Relaxed structures from a DFT study of F on O's site next to P on Si's site in HfSiO4 (I41/amd)

They can include metastable forms and reference structures, such as a clean host or a free molecule. Learned potentials proposed many of the starting structures, and made any amorphous part.

A periodic cell (FHf60O239PSi59, charge +2), relaxed in r2SCAN:
360
Lattice="-6.5813 -13.1625 5.9707 -9.8719 9.8719 -8.956 0 -13.1625 -11.9414" pbc="T T T"
O -9.872 -4.506 -18.986
O -9.869 -2.075 -18.984
Si -9.868 -3.293 -17.911
O -11.087 -6.584 -17.49
O -8.657 -6.586 -17.491
O -11.087 -9.871 -16.829
O -11.086 -3.285 -16.836
O -8.656 -3.291 -16.832
Hf -13.163 -9.873 -16.422
Si -9.872 -6.586 -16.415
Si -9.845 -0.003 -16.409
O -13.152 -11.945 -16.001
O -13.163 -7.798 -16.002
O -6.58 -7.794 -16.005
O -6.581 -5.362 -16.003
O -9.866 -11.944 -15.331
O -9.872 -7.797 -15.33
O -9.874 -5.37 -15.34
O -9.866 -1.217 -15.339
O -9.872 1.213 -15.341
Si -13.145 -13.161 -14.928
Hf -9.874 -9.871 -14.921
Si -6.581 -6.578 -14.932
Hf -9.868 -3.296 -14.924
O -14.379 -9.876 -14.512
O -11.941 -9.87 -14.496
O -7.795 -9.868 -14.529
O -5.352 -9.868 -14.532
O -11.953 -3.286 -14.513
O -7.794 -3.287 -14.509
O -14.36 -13.164 -13.851
O -11.936 -13.155 -13.845
O -7.785 -13.156 -13.846
O -11.951 -6.588 -13.845
O -7.792 -6.578 -13.848
O -5.369 -6.578 -13.85
O -7.794 0 -13.85
Si -6.573 -9.869 -13.485
Si -13.16 -16.451 -13.435
Hf -9.864 -13.16 -13.43
Si -13.166 -9.873 -13.437
Hf -9.875 -6.584 -13.431
Si -6.579 -3.283 -13.437
Hf -9.867 -0.003 -13.43
O -9.865 -15.231 -13.014
O -9.833 -11.083 -12.983
O -3.287 -11.086 -13.01
O -9.836 -8.659 -12.983
O -3.288 -8.658 -13.01
O -9.871 -4.511 -13.015
O -9.874 -2.08 -13.016
O -9.888 2.073 -13.016
O -9.889 4.501 -13.018
O -13.16 -17.664 -12.357
O -13.157 -15.236 -12.357
O -6.579 -15.238 -12.358
O -13.171 -11.085 -12.355
O -6.569 -11.075 -12.385
O -13.177 -8.66 -12.356
O -6.571 -8.665 -12.385
O -13.165 -4.504 -12.36
O -6.58 -4.501 -12.36
O -6.577 -2.075 -12.354
Hf -6.578 -13.185 -11.957
Hf -6.586 -6.555 -11.96
Si -9.868 -16.449 -11.942
Hf -13.147 -13.165 -11.94
Si -9.845 -9.871 -11.904
Si -3.264 -9.873 -11.94
Hf -13.164 -6.579 -11.941
Si -9.872 -3.295 -11.94
Hf -6.581 -0.002 -11.938
Si -9.884 3.288 -11.939
O -15.225 -13.163 -11.524
O -11.075 -13.153 -11.517
O -2.079 -13.158 -11.521
O -8.641 -13.15 -11.513
O -4.515 -13.142 -11.514
O -11.085 -6.589 -11.52
O -8.65 -6.592 -11.515
O -4.521 -6.602 -11.517
O -11.083 -0.003 -11.523
O -8.656 -0.001 -11.526
O -11.081 -16.448 -10.863
O -8.653 -16.445 -10.864
O -4.507 -16.446 -10.864
O -15.262 -9.878 -10.869
O -11.095 -9.872 -10.854
O -2.058 -9.874 -10.853
O -11.087 -3.294 -10.864
O -8.656 -3.298 -10.865
O -4.506 -3.297 -10.865
O -11.096 3.287 -10.863
O -8.663 3.289 -10.87
O -8.65 -9.871 -10.769
O -4.48 -9.873 -10.845
Hf -6.532 -9.871 -10.609
Si -9.872 -19.744 -10.451
Hf -13.16 -16.451 -10.451
Hf -13.214 -9.872 -10.474
Hf -6.579 -16.453 -10.445
Si -9.861 -13.153 -10.443
Si -3.292 -13.156 -10.446
Si -9.871 -6.589 -10.446
Si -3.3 -6.59 -10.449
Hf -13.163 -3.293 -10.447
Hf -6.582 -3.29 -10.447
Si -9.866 0 -10.445
Si -9.875 6.579 -10.447
O -6.584 -18.525 -10.03
O -13.155 -14.372 -10.032
O -6.579 -14.344 -10.042
O -13.162 -11.939 -10.028
O -6.601 -11.877 -9.993
O -6.608 -7.866 -9.995
O -13.169 -7.804 -10.031
O -13.166 -5.372 -10.035
O -6.585 -5.398 -10.045
O -13.159 -1.213 -10.033
O -6.577 -1.215 -10.033
O -6.575 1.215 -10.037
O -9.87 -20.957 -9.371
O -9.87 -18.529 -9.374
O -3.296 -18.529 -9.373
O -9.862 -14.364 -9.363
O -3.293 -14.368 -9.367
O -9.865 -11.93 -9.366
O -3.297 -11.935 -9.368
O -9.871 -7.813 -9.369
O -3.306 -7.81 -9.37
O -9.87 -5.378 -9.366
O -3.3 -5.376 -9.371
O -9.867 -1.217 -9.374
O -9.87 1.215 -9.372
O -9.875 5.364 -9.372
O -9.874 7.793 -9.371
Si -6.582 -19.743 -8.956
Hf -9.873 -16.456 -8.961
Hf -3.285 -16.456 -8.958
Si -13.162 -13.158 -8.956
Si -6.58 -13.139 -8.961
Si -13.171 -6.585 -8.957
Si -6.59 -6.604 -8.964
Hf -9.876 -3.287 -8.957
Si -13.158 0 -8.952
Si -6.577 0.003 -8.957
Hf -9.88 3.291 -8.954
Hf -9.868 9.864 -8.954
Hf -10.048 -9.871 -8.943
Hf -3.197 -9.874 -8.944
O -7.795 -16.451 -8.54
O -5.366 -16.451 -8.541
O -11.944 -16.447 -8.538
O -14.413 -9.872 -8.543
O -12.008 -9.87 -8.541
O -5.432 -9.871 -8.486
O -1.195 -9.876 -8.531
O -14.376 -3.292 -8.544
O -11.948 -3.294 -8.54
O -7.795 -3.293 -8.544
O -5.368 -3.292 -8.544
O -11.954 3.291 -8.54
O -7.796 3.293 -8.548
F -7.753 -9.873 -8.295
O -7.796 -19.746 -7.877
O -5.369 -19.744 -7.879
O -11.945 -13.151 -7.88
O -5.369 -13.155 -7.878
O -7.788 -13.143 -7.874
O -14.383 -6.584 -7.88
O -11.952 -6.592 -7.884
O -7.797 -6.599 -7.876
O -5.379 -6.588 -7.882
O -1.234 -6.596 -7.883
O -11.943 -0.001 -7.878
O -7.791 0.004 -7.881
O -5.36 0.006 -7.885
O -7.795 6.584 -7.88
Si -6.571 -23.041 -7.463
Hf -9.87 -19.745 -7.466
Si -6.58 -16.475 -7.469
Hf -9.878 -13.177 -7.46
Hf -3.28 -13.175 -7.462
Si -13.224 -9.87 -7.451
Hf -9.887 -6.565 -7.461
Hf -3.298 -6.571 -7.464
Si -13.163 -3.29 -7.464
Si -6.582 -3.268 -7.471
Hf -9.868 0.004 -7.46
Si -6.586 3.296 -7.47
Hf -9.871 6.579 -7.462
P -6.432 -9.871 -7.366
O -9.864 -11.073 -7.065
O -3.307 -11.079 -7.051
O -9.865 -8.67 -7.066
O -3.311 -8.667 -7.051
O -3.291 -2.077 -7.053
O -9.875 -17.672 -7.047
O -9.866 -15.241 -7.043
O -3.294 -15.239 -7.042
O -9.866 -4.504 -7.044
O -3.301 -4.506 -7.047
O -9.868 -2.075 -7.049
O -9.874 2.078 -7.047
O -9.876 4.505 -7.047
O -6.54 -11.064 -6.466
O -6.543 -8.678 -6.467
O -6.571 -24.253 -6.384
O -6.572 -21.827 -6.386
O -6.582 -17.678 -6.385
O -6.582 -15.257 -6.389
O -13.176 -11.087 -6.388
O -13.178 -8.655 -6.387
O -13.161 -4.507 -6.39
O -6.584 -4.487 -6.393
O -13.162 -2.076 -6.388
O -6.58 -2.065 -6.389
O -13.165 2.077 -6.387
O -6.581 2.082 -6.394
O -6.581 4.51 -6.394
Hf -6.583 -19.755 -5.975
Si -9.872 -16.46 -5.97
Si -3.292 -16.458 -5.968
Hf -6.576 -13.248 -5.978
Si -9.86 -9.871 -5.966
Si -3.297 -9.873 -5.96
Hf -13.171 -6.574 -5.967
Hf -0.03 -6.582 -5.965
Hf -6.587 -6.495 -5.979
Si -9.869 -3.285 -5.969
Si -3.295 -3.288 -5.972
Hf -13.153 0 -5.97
Hf -6.578 0.012 -5.974
Si -9.876 3.292 -5.97
O -8.666 -19.752 -5.552
O -11.076 -13.156 -5.56
O -8.646 -13.151 -5.56
O -4.512 -13.159 -5.556
O -15.242 -6.584 -5.554
O -11.082 -6.587 -5.562
O -8.653 -6.592 -5.56
O -4.525 -6.586 -5.557
O -2.1 -6.588 -5.558
O -11.079 0.005 -5.551
O -8.651 0.009 -5.551
O -4.502 0.005 -5.556
O -8.656 -16.458 -4.895
O -4.51 -16.454 -4.894
O -11.071 -9.872 -4.895
O -8.613 -9.871 -4.925
O -4.54 -9.873 -4.909
O -2.088 -9.873 -4.887
O -15.236 -3.297 -4.893
O -11.083 -3.289 -4.894
O -8.652 -3.288 -4.896
O -4.512 -3.289 -4.898
O -2.081 -3.291 -4.896
O -8.659 3.293 -4.897
O -4.5 3.293 -4.903
Hf -6.545 -23.044 -4.489
Hf -6.582 -16.48 -4.467
Si -9.864 -13.157 -4.48
Si -3.293 -13.16 -4.478
Hf -13.171 -9.869 -4.477
Si -9.871 -6.584 -4.479
Si -3.309 -6.584 -4.475
Hf -13.161 -3.288 -4.478
Hf -6.582 -3.264 -4.467
Si -9.865 0.006 -4.474
Si -3.288 0.001 -4.479
Hf -6.58 3.298 -4.503
Hf -6.58 -9.872 -4.364
O -6.59 -20.972 -4.062
O -6.594 -18.543 -4.062
O -6.582 -14.384 -4.071
O -6.581 -11.954 -4.093
O -13.159 -7.795 -4.063
O -6.586 -7.791 -4.092
O -13.161 -5.367 -4.065
O -6.586 -5.361 -4.072
O -13.15 -1.213 -4.06
O -6.578 -1.204 -4.061
O -6.575 1.225 -4.063
O -9.866 -14.375 -3.409
O -9.859 -11.938 -3.41
O -3.299 -11.942 -3.406
O -9.864 -7.804 -3.411
O -3.308 -7.804 -3.407
O -9.868 -5.368 -3.407
O -3.303 -5.369 -3.404
O -9.863 -1.21 -3.399
O -3.29 -1.213 -3.403
O -3.285 1.215 -3.401
Si -6.602 -19.758 -2.99
Hf -9.872 -16.452 -2.989
Si -6.581 -13.165 -2.994
Hf -9.888 -9.87 -2.975
Hf -3.272 -9.872 -2.969
Si -13.162 -6.58 -2.986
Si -6.585 -6.58 -2.995
Hf -9.873 -3.287 -2.987
Hf -3.29 -3.289 -2.986
Si -6.575 0.012 -2.988
O -7.798 -16.461 -2.571
O -5.371 -16.463 -2.569
O -11.949 -9.87 -2.574
O -7.787 -9.873 -2.556
O -5.374 -9.874 -2.553
O -14.375 -3.288 -2.568
O -11.945 -3.289 -2.568
O -7.794 -3.285 -2.569
O -5.368 -3.287 -2.57
O -1.218 -3.29 -2.568
O -7.794 -13.155 -1.921
O -5.366 -13.156 -1.921
O -11.945 -6.58 -1.913
O -7.798 -6.587 -1.92
O -5.372 -6.588 -1.921
O -5.363 0.004 -1.907
O -1.212 -0.002 -1.906
Si -6.585 -16.458 -1.491
Hf -9.869 -13.162 -1.493
Si -6.581 -9.873 -1.46
Hf -9.874 -6.576 -1.493
Hf -3.296 -6.578 -1.489
Si -6.581 -3.293 -1.493
Hf -3.282 -0.001 -1.494
O -9.866 -11.082 -1.082
O -9.866 -8.658 -1.083
O -3.289 -8.66 -1.078
O -9.868 -4.5 -1.078
O -3.295 -4.502 -1.077
O -3.295 -2.071 -1.073
O -6.592 -17.674 -0.417
O -6.583 -15.241 -0.42
O -6.58 -11.092 -0.404
O -6.581 -8.654 -0.405
O -6.582 -4.503 -0.415
Hf -6.58 -13.169 0.003
Si -9.865 -9.87 -0.002
Hf -13.163 -6.575 -0.003
Hf -6.584 -6.578 0.001
Si -3.292 -3.288 0.001
O -8.656 -13.163 0.412
O -11.086 -6.581 0.415
O -8.658 -6.58 0.413
O -4.51 -6.58 0.413
O -8.651 -9.871 1.076
O -4.503 -9.872 1.076
O -2.079 -3.288 1.079
Hf -6.587 -16.455 1.495
Hf -6.573 -9.874 1.507
Si -3.296 -6.581 1.493
O -6.582 -14.38 1.908
O -6.579 -11.951 1.913
O -6.583 -7.794 1.911
Si -6.578 -13.167 2.987
Hf -9.859 -9.872 2.976
O -7.79 -9.875 3.407
O -5.359 -9.875 3.403

A periodic cell (FHf60O239PSi59), relaxed in r2SCAN:
360
Lattice="-6.5813 -13.1625 5.9707 -9.8719 9.8719 -8.956 0 -13.1625 -11.9414" pbc="T T T"
O -9.87 -4.509 -18.989
O -9.868 -2.08 -18.988
Si -9.872 -3.295 -17.912
O -11.086 -6.589 -17.498
O -8.658 -6.582 -17.498
O -11.09 -9.872 -16.84
O -11.086 -3.29 -16.836
O -8.657 -3.293 -16.835
Hf -13.168 -9.877 -16.42
Si -9.872 -6.583 -16.422
Si -9.879 -0.007 -16.418
O -13.164 -11.951 -16.003
O -13.165 -7.807 -15.996
O -6.581 -7.786 -16.013
O -6.584 -5.361 -16.007
O -9.875 -11.946 -15.349
O -9.874 -7.796 -15.346
O -9.876 -5.369 -15.345
O -9.876 -1.219 -15.34
O -9.88 1.21 -15.345
Si -13.163 -13.165 -14.926
Hf -9.879 -9.872 -14.938
Si -13.16 -6.596 -14.918
Si -6.582 -6.575 -14.932
Hf -9.875 -3.294 -14.928
O -14.383 -9.881 -14.506
O -11.952 -9.876 -14.51
O -7.802 -9.841 -14.546
O -5.362 -9.841 -14.546
O -11.949 -3.297 -14.505
O -7.8 -3.292 -14.506
O -14.379 -13.166 -13.851
O -7.802 -13.16 -13.865
O -7.796 -6.573 -13.855
O -5.368 -6.572 -13.854
O -7.803 -0.003 -13.85
O -11.95 -13.163 -13.849
O -11.947 -6.592 -13.841
Si -6.582 -9.846 -13.487
Si -13.163 -16.452 -13.436
Hf -9.872 -13.163 -13.434
Si -13.166 -9.877 -13.433
Hf -9.871 -6.583 -13.435
Si -6.584 -3.289 -13.432
Hf -9.88 -0.005 -13.435
O -9.881 -15.239 -13.018
O -9.868 -11.083 -13.023
O -3.295 -11.084 -13.024
O -9.879 -8.656 -13.021
O -3.284 -8.657 -13.021
O -9.873 -4.51 -13.015
O -9.875 -2.08 -13.014
O -9.873 2.073 -13.019
O -9.872 4.503 -13.018
O -13.165 -17.667 -12.361
O -13.164 -15.239 -12.359
O -13.167 -11.09 -12.356
O -6.582 -11.061 -12.43
O -13.163 -8.664 -12.354
O -6.582 -8.638 -12.396
O -6.583 -4.502 -12.351
O -6.582 -2.078 -12.353
O -6.582 -15.233 -12.341
O -13.157 -4.509 -12.348
Si -9.87 -16.45 -11.936
Hf -13.166 -13.166 -11.94
Hf -6.582 -13.165 -11.947
Si -9.88 -9.871 -11.947
Si -3.284 -9.872 -11.947
Hf -13.159 -6.586 -11.935
Hf -6.581 -6.562 -11.942
Si -9.873 -3.295 -11.939
Hf -6.582 -0.004 -11.942
Si -9.87 3.288 -11.942
O -15.247 -13.167 -11.525
O -11.098 -13.154 -11.52
O -8.677 -13.181 -11.546
O -4.489 -13.181 -11.547
O -2.068 -13.154 -11.522
O -11.083 -6.588 -11.517
O -8.654 -6.585 -11.525
O -4.51 -6.587 -11.523
O -11.089 -0.002 -11.527
O -8.659 -0.004 -11.526
O -11.089 -16.46 -10.865
O -8.658 -16.436 -10.855
O -4.506 -16.438 -10.855
O -15.243 -9.879 -10.862
O -11.086 -9.884 -10.862
O -8.661 -9.854 -10.873
O -4.504 -9.855 -10.874
O -2.079 -9.886 -10.861
O -11.086 -3.296 -10.861
O -8.658 -3.298 -10.863
O -4.509 -3.308 -10.854
O -11.084 3.289 -10.865
O -8.653 3.287 -10.87
Hf -6.582 -9.843 -10.567
Si -9.875 -13.174 -10.452
Si -3.291 -13.175 -10.453
Si -9.873 -0.004 -10.45
Si -9.874 -19.74 -10.448
Hf -13.163 -16.453 -10.449
Hf -6.582 -16.367 -10.416
Hf -13.166 -9.879 -10.45
Si -9.865 -6.589 -10.446
Si -3.297 -6.592 -10.445
Hf -13.162 -3.292 -10.445
Hf -6.584 -3.297 -10.439
Si -9.871 6.58 -10.45
O -6.582 -11.944 -10.222
O -6.583 -18.499 -10.021
O -13.169 -14.379 -10.031
O -6.582 -14.288 -9.997
O -13.171 -11.95 -10.03
O -13.159 -7.802 -10.029
O -6.582 -7.812 -10.038
O -13.163 -5.371 -10.028
O -6.583 -5.384 -10.016
O -13.163 -1.215 -10.031
O -6.583 -1.219 -10.029
O -6.58 1.212 -10.035
O -9.873 -20.956 -9.374
O -9.873 -18.528 -9.371
O -3.291 -18.531 -9.37
O -9.905 -14.388 -9.376
O -3.261 -14.389 -9.377
O -9.841 -11.959 -9.373
O -3.325 -11.96 -9.373
O -9.855 -7.808 -9.373
O -3.309 -7.811 -9.371
O -9.865 -5.376 -9.367
O -3.296 -5.38 -9.364
O -9.874 -1.219 -9.374
O -9.873 1.211 -9.376
O -9.869 5.364 -9.377
O -9.873 7.794 -9.374
Si -6.583 -19.721 -8.957
Hf -9.875 -16.454 -8.951
Hf -3.29 -16.456 -8.952
Si -13.168 -13.165 -8.954
Hf -9.873 -9.886 -8.953
Hf -3.291 -9.888 -8.952
Si -13.16 -6.586 -8.954
Hf -9.873 -3.295 -8.954
Si -6.582 -0.001 -8.957
Hf -9.871 3.289 -8.96
Si -6.583 -12.977 -8.899
Si -6.582 -6.611 -8.944
Hf -3.293 -3.298 -8.949
O -11.952 -16.46 -8.537
O -7.8 -16.44 -8.521
O -5.365 -16.441 -8.521
O -7.758 -9.976 -8.523
O -5.406 -9.976 -8.523
O -14.373 -9.874 -8.54
O -11.94 -9.887 -8.539
O -1.226 -9.89 -8.536
O -14.377 -3.291 -8.539
O -11.947 -3.294 -8.538
O -7.797 -3.289 -8.536
O -5.368 -3.29 -8.533
O -11.947 3.29 -8.539
O -7.794 3.291 -8.548
O -7.797 -19.741 -7.877
O -5.369 -19.744 -7.878
O -11.954 -13.162 -7.879
P -6.582 -10.86 -7.924
O -14.375 -6.586 -7.878
O -11.943 -6.588 -7.881
O -7.792 -6.599 -7.862
O -5.372 -6.599 -7.862
O -1.22 -6.592 -7.877
O -11.948 -0.003 -7.881
O -7.797 0.002 -7.883
O -5.367 0.002 -7.881
O -7.796 6.58 -7.884
O -7.827 -13.317 -7.848
O -5.339 -13.317 -7.847
Si -6.58 -23.036 -7.466
Hf -9.871 -19.747 -7.465
Si -6.583 -16.464 -7.452
Hf -9.868 -13.19 -7.456
Hf -3.297 -13.19 -7.457
Si -13.158 -9.877 -7.465
Hf -9.866 -6.588 -7.46
Hf -3.297 -6.59 -7.458
Si -13.163 -3.293 -7.463
Si -6.583 -3.279 -7.46
Hf -9.873 -0.002 -7.465
Si -6.579 3.295 -7.475
Hf -9.874 6.579 -7.466
O -9.86 -8.67 -7.06
O -3.303 -8.671 -7.057
O -9.877 2.074 -7.053
O -9.875 4.503 -7.054
O -9.872 -17.679 -7.039
O -9.896 -15.255 -7.035
O -3.269 -15.255 -7.037
O -9.848 -11.101 -7.046
O -3.316 -11.102 -7.044
O -9.867 -4.509 -7.044
O -3.296 -4.51 -7.041
O -9.871 -2.08 -7.047
O -3.29 -2.08 -7.043
O -6.58 -24.252 -6.391
O -6.585 -21.826 -6.386
O -6.583 -17.687 -6.385
O -13.161 -11.09 -6.388
O -6.582 -11.035 -6.365
O -13.155 -8.661 -6.391
O -13.161 -4.509 -6.389
O -6.583 -4.489 -6.381
O -13.162 -2.078 -6.388
O -6.583 -2.065 -6.387
O -13.16 2.074 -6.387
O -6.579 2.081 -6.399
O -6.58 4.509 -6.399
O -6.583 -15.284 -6.334
F -6.581 -8.574 -6.282
Hf -6.585 -19.755 -5.97
Si -9.877 -16.469 -5.961
Si -9.852 -9.879 -5.977
Si -3.31 -9.88 -5.975
Hf -13.161 -6.583 -5.971
Hf -0.001 -6.585 -5.968
Si -9.87 -3.293 -5.969
Si -3.292 -3.294 -5.966
Hf -13.162 -0.001 -5.971
Hf -6.582 0.009 -5.973
Si -9.878 3.289 -5.978
Hf -6.582 -13.249 -5.941
Hf -6.581 -6.537 -5.946
O -15.237 -6.582 -5.555
O -11.083 -6.587 -5.555
O -2.079 -6.589 -5.553
O -11.087 -0.002 -5.557
O -8.658 0.002 -5.557
O -4.504 0.003 -5.556
O -8.661 -19.756 -5.546
O -11.088 -13.17 -5.55
O -8.655 -13.175 -5.533
O -4.51 -13.174 -5.532
O -8.655 -6.578 -5.545
O -4.507 -6.579 -5.544
O -8.662 -16.466 -4.884
O -4.503 -16.464 -4.886
O -11.072 -9.877 -4.904
O -8.641 -9.859 -4.899
O -4.521 -9.86 -4.897
O -2.09 -9.878 -4.901
O -15.237 -3.291 -4.898
O -11.086 -3.293 -4.895
O -8.656 -3.288 -4.892
O -4.507 -3.289 -4.89
O -2.076 -3.294 -4.893
O -8.66 3.29 -4.91
O -4.502 3.292 -4.909
Hf -6.58 -23.044 -4.48
Hf -6.582 -16.479 -4.461
Si -9.878 -13.168 -4.47
Si -3.287 -13.167 -4.469
Hf -13.155 -9.874 -4.485
Hf -6.58 -9.845 -4.475
Si -9.873 -6.579 -4.474
Si -3.289 -6.581 -4.471
Hf -13.162 -3.292 -4.479
Hf -6.582 -3.269 -4.467
Si -9.873 0 -4.48
Si -3.29 0.001 -4.479
Hf -6.581 3.302 -4.503
O -6.588 -20.972 -4.056
O -6.584 -18.544 -4.056
O -6.581 -11.943 -4.075
O -13.16 -7.798 -4.065
O -13.161 -5.369 -4.064
O -6.581 -5.35 -4.052
O -13.162 -1.217 -4.062
O -6.581 -1.201 -4.068
O -6.582 1.228 -4.068
O -6.582 -14.382 -4.044
O -6.581 -7.779 -4.032
O -9.879 -14.382 -3.393
O -9.874 -11.948 -3.401
O -3.288 -11.948 -3.398
O -9.87 -7.794 -3.4
O -3.292 -7.795 -3.397
O -9.875 -5.364 -3.4
O -3.287 -5.365 -3.398
O -9.875 -1.215 -3.404
O -3.287 -1.215 -3.404
O -3.288 1.218 -3.408
Si -6.586 -19.759 -2.98
Si -6.581 -13.147 -2.984
Hf -9.867 -9.87 -2.989
Hf -3.293 -9.871 -2.985
Si -13.162 -6.583 -2.988
Si -6.58 -6.561 -2.967
Hf -9.872 -3.288 -2.981
Hf -3.291 -3.289 -2.98
Si -6.582 0.014 -2.99
O -7.796 -16.462 -2.562
O -5.366 -16.462 -2.562
O -11.944 -9.869 -2.578
O -7.792 -9.868 -2.571
O -5.367 -9.869 -2.569
O -14.377 -3.291 -2.571
O -11.948 -3.292 -2.57
O -7.795 -3.274 -2.561
O -5.369 -3.275 -2.561
O -1.213 -3.292 -2.57
O -7.796 -13.152 -1.909
O -5.366 -13.152 -1.909
O -11.947 -6.579 -1.912
O -7.798 -6.558 -1.898
O -5.364 -6.559 -1.898
O -5.362 0.003 -1.924
O -1.213 0.002 -1.911
Si -6.581 -16.455 -1.486
Hf -9.873 -13.163 -1.491
Si -6.58 -9.86 -1.489
Hf -9.871 -6.577 -1.489
Hf -3.291 -6.579 -1.486
Si -6.582 -3.284 -1.48
Hf -3.292 -0.001 -1.493
O -9.865 -11.085 -1.082
O -9.866 -8.655 -1.082
O -3.291 -8.658 -1.075
O -9.865 -4.502 -1.071
O -3.298 -4.504 -1.072
O -3.283 -2.078 -1.077
O -6.582 -17.67 -0.412
O -6.58 -15.237 -0.416
O -6.58 -11.077 -0.415
O -6.58 -8.644 -0.416
O -6.582 -4.492 -0.406
Hf -6.581 -13.156 0.001
Si -9.866 -9.87 -0.007
Si -3.291 -9.872 0
Hf -13.164 -6.576 -0.004
Hf -6.581 -6.553 0.016
Si -3.295 -3.289 0.005
Hf 0 -0.003 -0.002
O -8.657 -13.163 0.415
O -11.088 -6.578 0.415
O -8.66 -6.578 0.42
O -4.503 -6.58 0.422
O -8.654 -9.867 1.073
O -4.504 -9.87 1.077
O -2.076 -3.3 1.075
Hf -6.582 -16.452 1.495
Hf -6.579 -9.858 1.492
Si -3.289 -6.582 1.495
O -6.581 -14.374 1.908
O -6.58 -11.943 1.907
O -6.583 -7.778 1.911
Si -6.581 -13.158 2.983
Hf -9.867 -9.87 2.974
O -7.794 -9.869 3.399
O -5.365 -9.868 3.401
